r2SCAN gives Nb3V2Ru (space group Cmmm) a V/N of 15.7 Å^3/atom. r²SCAN+rVV10 predicts that YInSe3 (space group R3m) has an elastic stiffness constant C11 of 76.3 GPa, an elastic stiffness constant C12 of 30.9 GPa, an elastic stiffness constant C13 of 19.4 GPa, an elastic stiffness constant C33 of 49.3 GPa, an elastic stiffness constant C44 of 10.9 GPa and an elastic stiffness constant C14 of 0.2 GPa. r²SCAN+rVV10 predicts that C₇H₄N₂O₂ (space group P2₁2₁2₁) has an electron effective mass mn* (density of states) of 6.8 m₀, a NC (300 K) of 4.4e+20 per cm³, a ΔE to next CB of 0.00 eV, an effective hole mass of 7.4 m₀, a m*_DOS,h of 14 m₀ and a valence-band effective DOS at room temperature of 1.3e+21 per cm³. r2SCAN gives the Y-Zn-In compound Y₂Zn₇In (space group P-4m2) a bulk elastic modulus of 83 GPa. r2SCAN gives the Ni-Cu-Au compound Ni₂Cu₃Au₄ (space group C2/m) a ⟨ε2^inter⟩ (800–2500 nm) of 26. r2SCAN predicts that Li2SbPO2F6 (space group P1) has an E_form of -2.67 eV atom⁻¹. r2SCAN predicts that the Hf-Ni-Ir compound Hf₄Ni₃Ir (space group Pmm2) has a DOS(EF) (with SOC) of 0.62 per eV per atom and a cohesive energy with SOC of 6.16 eV atom⁻¹. r2SCAN predicts that the La-Zn-Ga compound LaZnGa (space group P6₃mc) has a shear modulus G of 43.5 GPa, a Young's modulus (Y) of 107 GPa, a transverse contraction ratio of 0.23, a density of 6.55 g/cm³, an incompressibility K of 63.9 GPa and a universal elastic anisotropy index of 0.55. r2SCAN predicts that the Ca-Ag-In compound Ca₂AgIn₈ (space group P4/mmm) has an elastic stiffness constant C11 of 75.3 GPa, an elastic stiffness constant C12 of 23.4 GPa, an elastic stiffness constant C13 of 36.5 GPa, an elastic stiffness constant C33 of 66.7 GPa, an elastic stiffness constant C44 of 22.1 GPa and an elastic stiffness constant C66 of 16.3 GPa. r2SCAN predicts that ordered V₂In₀.₅Al₀.₅ (space group P4/mmm) has a density of states at the Fermi level of 1.10 per eV per atom. r²SCAN+rVV10 predicts that HfF4·3H2O (space group P21/c) has an elastic stiffness constant C11 of 106 GPa, an elastic stiffness constant C12 of 21.3 GPa, an elastic stiffness constant C13 of 23.3 GPa, an elastic stiffness constant C22 of 49.6 GPa, an elastic stiffness constant C23 of 30.8 GPa and an elastic stiffness constant C33 of 60.4 GPa. r2SCAN gives Ba5NiAu (space group C2/c) a total spin mag. moment incl. SO coupling of 0.57 μB per formula unit.